Calculated properties

We ran r2SCAN on one bismuth and one strontium atom with their lattice sites swapped in strontium bismuth vanadium oxide SrBi6V4O20 in P-1 (charge: 0) and found that its swap energy ΔE_swap for two nearby atoms is 0.32 eV.
When one magnesium and one tin atom with their lattice sites swapped in inverse spinel magnesium orthostannate in Imma (charge: 0) is calculated with r2SCAN, the swap energy ΔE_swap for two nearby atoms is 0.68 eV.
When Co and Cr on each other's sites in CoCrO4 in Cmcm (charge: 0) is calculated with r2SCAN+U, the swap energy ΔE_swap for two nearby atoms is 2.83 eV.
When one thallium and one ytterbium atom with their lattice sites swapped in B2 YbTl (charge: 0) is calculated with r2SCAN, the swap energy ΔE_swap for two nearby atoms is 2.08 eV.
We ran r2SCAN on one boron and one nickel atom with their lattice sites swapped in nickel boride Ni4B3 in C2/c (charge: 0) and found that its swap energy ΔE_swap for two nearby atoms is 2.00 eV.
When one arsenic and one hafnium atom with their lattice sites swapped in hafnium diarsenide in Pnma (charge: 0) is calculated with r2SCAN, the swap energy ΔE_swap for two nearby atoms is 3.22 eV.
When one carbon and one tantalum atom with their lattice sites swapped in tantalum carbide Ta3C2 in R-3m (charge: 0) is calculated with r2SCAN (remark: ends as another defect, in which an exchanged atom lies far from the site that it was given), the swap energy ΔE_swap for two nearby atoms is 12.10 eV.
When Mg and Sb on each other's sites in MgSb2O4 in P42/mbc (charge: 0) is calculated with r2SCAN (remark: ends as another defect, in which an exchanged atom lies far from the site that it was given), the swap energy ΔE_swap for two nearby atoms is 3.36 eV.
When one cobalt and one strontium atom with their lattice sites swapped in SrCo2(PO4)2 in P-1 (charge: 0) is calculated with r2SCAN+U, the swap energy ΔE_swap for two nearby atoms is 2.11 eV.
We ran r2SCAN on one germanium and one nickel atom with their lattice sites swapped in yttrium nickel germanide YNiGe3 in Cmmm (charge: 0) and found that its swap energy ΔE_swap for two nearby atoms is 1.72 eV.
When one germanium and one tin atom with their lattice sites swapped in ordered Sn0.75Ge0.25 in P-4m2 (charge: 0) is calculated with r2SCAN, the swap energy ΔE_swap for two nearby atoms is -0.14 eV.
We ran r2SCAN on one boron and one calcium atom with their lattice sites swapped in calcium rhodium boride CaRh3B2 in P6/mmm (charge: 0) (remark: ends as another defect, in which an exchanged atom lies far from the site that it was given) and found that its swap energy ΔE_swap for two nearby atoms is 5.14 eV.
When Si and Ti on each other's sites in Ba2TiSi2O8 in P4bm (charge: 0) is calculated with r2SCAN, the swap energy ΔE_swap for two nearby atoms is 1.98 eV.
We ran r2SCAN on one magnesium and one tin atom with their lattice sites swapped in magnesium tin oxide Mg6SnO8 in Fm-3m (charge: 0) and found that its swap energy ΔE_swap for two nearby atoms is 1.22 eV.
When one cadmium and one copper atom with their lattice sites swapped in Cu2CdSiS4 in Pmn21 (charge: 0) is calculated with r2SCAN, the swap energy ΔE_swap for two nearby atoms is 0.43 eV.
When one copper and one germanium atom with their lattice sites swapped in yttrium copper germanide YCu2Ge2 in I4/mmm (charge: 0) is calculated with r2SCAN, the swap energy ΔE_swap for two nearby atoms is 1.56 eV.
We ran r2SCAN on one manganese and one nickel atom with their lattice sites swapped in manganese nickel phosphide Mn6Ni16P7 in Fm-3m (charge: 0) and found that its swap energy ΔE_swap for two nearby atoms is 1.07 eV.
When Ge and Hf on each other's sites in Hf3GeO8 in P-43m (charge: 0) is calculated with r2SCAN, the swap energy ΔE_swap for two nearby atoms is 2.25 eV.
When Cu and Mg on each other's sites in MgNi4Cu in F-43m (charge: 0) is calculated with r2SCAN, the swap energy ΔE_swap for two nearby atoms is 0.16 eV.
When one aluminum and one boron atom with their lattice sites swapped in Al4B6O15 in R3 (charge: 0) is calculated with r2SCAN (remark: ends as another defect, in which an exchanged atom lies far from the site that it was given), the swap energy ΔE_swap for two nearby atoms is 2.99 eV.
When one germanium and one zinc atom with their lattice sites swapped in zinc germanium diarsenide in P-4m2 (charge: 0) is calculated with r2SCAN, the swap energy ΔE_swap for two nearby atoms is 0.34 eV.
We ran r2SCAN on one beryllium and one zinc atom with their lattice sites swapped in zinc beryllium oxide ZnBe3O4 in I-42m (charge: 0) and found that its swap energy ΔE_swap for two nearby atoms is -0.17 eV.
We ran r2SCAN on one silver and one ruthenium atom with their lattice sites swapped in lanthanum ruthenium silver nitride La2RuAgN in P4/mmm (charge: 0) and found that its swap energy ΔE_swap for two nearby atoms is 2.38 eV.
We ran r2SCAN on one copper and one titanium atom with their lattice sites swapped in Ti2Cu intermetallic in I4/mmm (charge: 0) and found that its swap energy ΔE_swap for two nearby atoms is 1.83 eV.